Calculated properties

2H-MoSe2:I (P63/mmc, 6.25% Se-site substitution, [I] = 2.0×10²¹ cm⁻³), bulk layered structure, periodically repeated neutral impurities, r2SCAN+rVV10 lattice of the pure host, spin-orbit coupling not included | HSE06 on r²SCAN+rVV10 geometries (remark: not checked against measurements; its carriers are neither clearly free nor bound) | height of the conduction valley at 0.25 of the K-to-H distance above the conduction band minimum in the pristine host: 0.171 eV | depth of the valence valley at K below the valence band edge in the undoped host: 0.274 eV | Δ(E_VBM − E_K) of the valence valley at K on doping: -0.019 eV
OH⁻-induced Si–N bond scission at the SiF2-NH unit of the silicon nitride model ring SiF2NH(SiH2NH)3 in water, extra explicit waters: 3, etchant: 1 M, mechanism: associative | ωB97M-V/C-PCM//B3LYP-D4 (remark: this method missed its lab check; in ωB97M-V/SMD it lies below a neighboring minimum, so is no barrier from that side) | ΔG(TS2, 2 H transfers) vs. separated reactants at 25 °C: 21.3 kJ mol⁻¹ | ΔG(TS3, H transfer) vs. separated reactants at 25 °C: 0.5 kJ mol⁻¹
MgO in Fm-3m, N on O's site, net spin 1 μB at charge 0 and 0 μB at charge -1 | HISS | generalized coordinate change ΔQ, charge states 0/-1: 1.38 amu^½ Å | largest atomic displacement between the 0 and -1 charge states: 0.10 angstrom
amorphous In-Ga-Zn oxide (In:Ga:Zn = 3:1:1), Zn atom (bonded to 4 O; 3.66 Å from the defect) at interstitial H (charge -1; as H on metal; nearest metals Zn at 1.6 Å, In at 2.3 Å, In at 2.6 Å, Zn at 3.7 Å and Ga at 3.7 Å) | DFT-r2SCAN (remark: such values missed their lab check; a learned potential made the glass; usually not the lowest form at this charge; includes a lasting rearrangement of the glass) | C_Q (e²qQ/h) of ⁶⁷Zn: -31.3 MHz | quadrupolar asymmetry: 0.18
HCOOH adsorbed on Mo(321) precovered with 1.2 PhEt per nm², 1.67 nm² cell, PhEt: ethylbenzene | RPBE//rev-vdW-DF2 (remark: the same calculation in rev-vdW-DF2 missed its lab check on clean surfaces; the clean surface's cell may differ in width) | change in adsorbate binding energy from the clean surface (positive = weakened, negative = strengthened): 0.12 eV
the reaction NH3* → NH2* + H* on Rh(111) precovered with 11.9 F per nm², 1.01 nm² cell | harmonic transition-state theory on optB88-vdW//rev-vdW-DF2 (remark: the same calculation in rev-vdW-DF2 missed its lab check on clean surfaces' barriers; any barrier to entering the layer is left out) | log₁₀ of the reaction probability per gas-surface collision at 300 °C, without blocking by the layer: -6.5
aluminium in Fm-3m, #225, Ag(Al) | optB86b-vdW on r²SCAN geometries (remark: not checked against measurements) | solution energy of Ag relative to bulk Ag: 0.01 eV
Si(100)-(2×1), with one Cl on each dimer atom, one impact of a neutral 75 eV Ar atom, incident along the normal, aimed at a point 0.1 Å from the highest atom, which is Cl, on a line that passes 0.10 Å from Cl 1.9 Å above the top and 0.67 Å from Si at the top, slab at 0 K | r²SCAN molecular dynamics (remark: the slab is thin for this impact; one trajectory, not a mean) | max. Ar depth relative to the highest host atom (positive below, negative above): -2.70 angstrom
Si-N cleavage reaction in silicon nitride wet etching by aqueous OH⁻ (model cluster SiF3-NHSiH3), 1 M etchant, no further explicit water, associative path | r²SCAN-D4/SMD//B3LYP-D4 (remark: this method missed its lab check; the change with temperature is unreliable; with so few waters the barrier may be far off; ωB97M-V's Si-N barriers are far below those from measured etch rates) | log10 of the per-bond transition state theory rate in s⁻¹ at 80 °C in 1 M etchant: -2.6
fluorinated TiO2(anatase)(001), 4.7 terminal F per nm², with 2.3 O per nm² replaced by 2 F each, removal of one surface atom as TiF4(g), surface unit cell of 1.28 nm² | HSE06//r²SCAN+rVV10 (remark: not checked against measurements; a rebuilt layer, which a real surface needn't reach; an upper bound) | energy of removal at the most favourable site found, using surface ligands where any are needed: 3.87 eV
amorphous In-Ga-Zn oxide (In:Ga:Zn = 4:1:1), H atom (neighbours In at 1.72 Å (which has 5 O); nearest O at 2.35 and 2.82 Å) at an O vacancy with one H 3.2 Å away (charge -1; as H on metal; the missing O was bonded to 2 In, 1 Ga and 1 Zn; the metals nearest to the vacant site are Ga at 1.5 Å, In at 1.9 Å, In at 2.1 Å, Ga at 3.7 Å and In at 3.8 Å) | DFT-r2SCAN (remark: such values missed their lab check, which had only other elements; a learned potential made the glass; it may ionize in a larger cell; metals trap two of the electrons, and in HSE06 such forms are almost never as stable as charge +1; includes a lasting rearrangement of the glass) | ²H quadrupole coupling constant C_Q: 0.066 MHz | quadrupolar asymmetry: 0.03
O_i near the SiO2/Si-strained Si0.75Ge0.25(110) interface, Si0.75Ge0.25, 1.8 Å from interface 1, bonding to Si: 2 at charge 0, 2 at charge -2 | DFT-HSE06 (remark: one site in one model) | total spin magnetisation in charge state 0: 0.00 Bohr magnetons | O–Si bond length, the shortest bond of the O atom, in charge state 0: 1.605 angstrom | IAO-based partial atomic charge on O at total charge 0: -0.92 e
CuInP2S6-type monolayer of AgLaP2S6, relaxed from a polar starting point, downward polarization | HSE06 on r²SCAN+rVV10 geometries (remark: not checked against measurements; another form is lower than the polar one) | out-of-plane dipole moment per unit area P_2D (positive upward): -2.43 pC/m | electrostatic potential jump across the slab, top minus bottom vacuum: -0.274 V
amorphous Ga-Zn oxide (Ga:Zn = 5:1), O atom (neighbours Ga at 1.84 Å (which has 3 O), Ga at 1.87 Å (4 O), Ga at 1.94 Å (5 O); 2.93 Å from the defect) at an O vacancy with one H 2.5 Å away (charge 0; as H on metal; the missing O was bonded to 2 Ga and 1 Zn; the metals nearest to the vacant site are Ga at 1.7 Å, Ga at 1.8 Å, Zn at 2.4 Å, Ga at 2.9 Å and Ga at 3.1 Å) | HSE06 on r²SCAN geometries (remark: a learned potential made the glass; this form is never the stable one in HSE06) | s-orbital spin population in the atom's PAW sphere: 0.005 electrons | p contribution to the atom's net spin in its projector augmented-wave (PAW) sphere: 0.054 electrons
amorphous In-Zn mixed oxide with a molar In-to-Zn ratio of 2:1, O atom (neighbours Zn at 1.98 Å (which has 5 O), In at 2.06 Å (5 O), In at 2.24 Å (6 O)), no defects, quench #3, broadening = 1 eV, energy calibrated to expt. ZnO peak | r²SCAN with half a core hole (remark: such values missed their lab check; a learned potential made the glass) | O K-edge absorption threshold (taken at a cross-section of 0.25 Mb): 530.86 eV | O K-edge XAS intensity-weighted average energy (IWAE, 528–548 eV): 538.10 eV | position of the 1st of 3 absorption peaks at the O K edge: 534.0 eV | energy of the 2nd of 3 maxima in the oxygen K-edge X-ray absorption spectrum: 535.5 eV | E_peak (O K-edge absorption, peak 3 of 3): 538.2 eV
OH-terminated α-quartz SiO2(0001) (geminal silanols, 9.7 OH/nm²), etch step (*O)SiF3 + ClF3(g) → *OClF2 + SiF4(g) (ClF3 breaking the last Si-O back bond; once the site has reacted with 1 HF), 1.44 nm² supercell | RPBE//r²SCAN+rVV10 (remark: not checked against measurements; a better way to the gas may need less) | desorption energy of the gas-phase product: -0.07 eV
GaN(0001) with three Cl for every four top Ga atoms, one impact of a neutral 15 eV Ar atom, at normal incidence, aiming point 0.1 Å from the highest-lying atom (Cl), impact line 0.13 Å from Cl 2.1 Å higher than the top and 0.40 Å from Ga at the top, slab temperature 0 K | PBEsol on r²SCAN geometries (remark: not checked against measurements; one trajectory, not a mean; too near zero to tell its sign) | ΔE from the pre-impact slab and free projectile to the relaxed slab and everything that left it, at rest: 0.02 eV
Au grain-boundary self-diffusion along the Σ9(114)[1-10] symmetric tilt boundary of fcc Au | DFT-PBEsol (remark: the same calculation in r2SCAN missed its lab check; may depend on the cell's width) | minimum activation energy over directions, referenced to bulk diffusion: -0.48 eV
wet chemical oxidation of the Ga-Sb bond in GaSb (cluster model Ga(OH)2(H2O)-SbH2) by aqueous H2O2, extra explicit H2O: 3, etchant: 1 mol/L, reaction type: multistep oxidation | PBE0-D3(BJ)/SMD//B3LYP-D4 (remark: this method missed its lab check; includes the metal's uptake of water; the metal may hold too few waters) | Gibbs energy of the first transition state relative to the separated reactants (Ga-O forms, Ga-O breaks and 3 H transfers, 25 °C): 38.0 kJ/mol
single SnTe sheet adopting the SnS crystal structure, under +2% uniaxial strain along the zigzag direction, armchair lattice constant fixed, relaxed from a polar initial structure | DFT-r2SCAN (remark: not checked against measurements) | lattice constant along the armchair direction: 4.689 angstrom | lattice parameter (zigzag): 4.595 angstrom | thickness measured from the bottom atomic plane to the top atomic plane: 2.97 angstrom | off-centre shift of the cations in the armchair direction: 0.315 angstrom | in-plane 2D polarization: 266 pC/m | cation effective charge over the full polar displacement: 5.7 e
LiF in Fm-3m, in shear on (001) along [110], other stresses relaxed | HSE06 on r²SCAN geometries (remark: on a coarse k-mesh that may miss the band edges) | bandgap at the r2SCAN peak stress: 10.72 eV
beta-Ga2O3 in C2/m, Fe on Ga's site next to N on O's site, charge +1, spin 5/2, on the Ga site with 6 O at a mean 2.00 Å and the O site with 3 Ga at a mean 1.87 Å, about Cs symmetry, nucleus: Ga with 4 O at 1.83 to 1.86 Å, 3.34 Å from the atom with the most spin, mean of 2 alike | PBEsol on HSE06 geometries (remark: the isotropic part lacks core polarization) | ⁶⁹Ga isotropic hyperfine coupling: 11.0 MHz | b(⁶⁹Ga) (axial hf term, A∥ = a + 2b): 0.97 MHz
RhSi in Pnma, Sb migration by the interstitial mechanism, axes b < a < c | DFT-r2SCAN | Q_Bader(Sb), lowest-energy state: 0.59 e | Sb magnetic moment in the lowest-energy configuration: 0 Bohr magnetons | defect-induced volume change upon relaxation, lowest-energy state: 25.3 Å³ | closest Sb-Rh contact in the lowest-energy structure: 2.57 angstrom | closest Sb-Si contact in the lowest-energy structure: 2.78 angstrom
α-Ga2O3 (R-3c) containing 1.3×10²¹ cm⁻³ substitutional Hf on Ga sites (3.12% site fraction), periodic dopants in charge state q = 0, undoped lattice parameters from r2SCAN, w/o SOC | DFT-r2SCAN (remark: the same calculation in HSE06 missed its lab check) | optical effective mass of the undoped host in the rigid-band approximation at the same electron concentration: 0.438 mₑ | bare plasma energy for the same number of electrons in the rigid bands of the undoped host: 2.02 eV
reconstructed hydroxylated hexagonal La2O3(0001) with OH groups after adsorption of 3.3 HCl/nm², surface unit cell of 1.20 nm² | RPBE//r²SCAN+rVV10 (remark: a rebuilt layer, which a real surface needn't reach) | vacuum potential energy step change from the unmodified surface, relative to the deep-slab potential: 1.58 eV
In-Ga-Zn oxide (amorphous, 2:1:3 metal atomic ratio), O atom (bonded to 2 In and 2 Zn; 3.33 Å from the defect) at interstitial H (charge +1; as a hydroxyl; nearest metals Ga at 2.4 Å, In at 2.5 Å, Zn at 2.6 Å, Zn at 2.7 Å and In at 3.2 Å) | LAK on r²SCAN geometries (remark: such values missed their lab check; a learned potential made the glass; includes a lasting rearrangement of the glass) | oxygen-17 quadrupolar coupling C_Q: 1.39 MHz
a shorted capacitor of tetragonal (P4mm) BaTiO3 (001) on SrO-ended SrRuO3(001) and under Ir(001), 17 cation planes thick, ending in TiO2, cubic perovskite SrRuO3 and fcc Ir strained to fit the film, abrupt single-domain model, polarized away from the top interface, planes counted from the interface that the polarization points away from | r²SCAN+rVV10 (remark: not checked against measurements) | out-of-plane component of the cation–anion relative polar displacement for cation layer 7: 0.13 angstrom | out-of-plane component of the cation–anion relative polar displacement for cation layer 8: 0.11 angstrom | out-of-plane component of the cation–anion relative polar displacement for cation layer 9: 0.13 angstrom | out-of-plane component of the cation–anion relative polar displacement for cation layer 10: 0.11 angstrom | out-of-plane component of the cation–anion relative polar displacement for cation layer 11: 0.13 angstrom | out-of-plane component of the cation–anion relative polar displacement for cation layer 12: 0.11 angstrom
bare (110) face of W, one impact of a neutral 5 eV Cl atom, normal incidence, impact line 0.87 Å from a top W atom and 0.84 Å from another W atom 2.1 Å below the top, slab at 0 K | r²SCAN molecular dynamics (remark: not checked against measurements; a longer run might end differently; one trajectory, not a mean) | relaxed final depth of the retained Cl beneath the highest host atom (above = negative): -1.9 angstrom | number of slab bonds broken and not re-formed between the remaining atoms after relaxation: 0.00
Nb in Im-3m, Cu on Nb's site at the 1/2⟨111⟩ edge dislocation, Burgers vector 1/2⟨111⟩, line along ⟨112⟩, glide plane (110), one defect per 8.0 Å of line | DFT-PBEsol | dNN(Cu) at the dislocation core: 2.53 angstrom | Löwdin charge on Cu at the dislocation core: 0.64 e | core-centre distance of the minimum-energy site: 0.9 angstrom | excess Voronoi cell volume at its preferred segregation site in the solute-free core: -3.1 %
aluminium nitride, (Ca(Al)–Ca(Al)) defect complex, charge 0, spin 1, about C1 symmetry, nucleus: Ca with 4 N at 2.18 to 2.25 Å, part of the defect, 2.21 Å from the atom with the most spin | r²SCAN on HSE06 geometries | ⁴³Ca nuclear quadrupole coupling constant: -3.14 MHz | Voronoi spin population of the atom: 0.046 electrons
Al-vacancy defect near the interface of an amorphous Al2O3 film on amorphous InGaZnO4, 1.8 Å into the a-Al2O3 from interface 1 | DFT-r2SCAN (remark: one site in one model; shallow levels aren't counted; includes a wider rearrangement of the stack) | energetically favored charge state with the Fermi level at the top of the valence band of amorphous InGaZnO4: 0.00 e | thermodynamically stable charge state for EF at the a-InGaZnO4 CBM: -3 e
bare (110) surface of rutile SnO2, etch step Br2(g) → Br (on 1 O) + Br (on 1 Sn) (Br2 breaking its Br-Br bond), 1.29 nm² supercell | RPBE//r²SCAN+rVV10 (remark: not checked against measurements; may be too low, as electrons may enter the slab's coarsely sampled conduction band; sensitive to the slab's thickness) | reaction barrier measured from the adsorbed initial state: 0.59 eV | energy of the transition state with respect to the infinitely separated reactants: 0.40 eV | backward barrier: 0.45 eV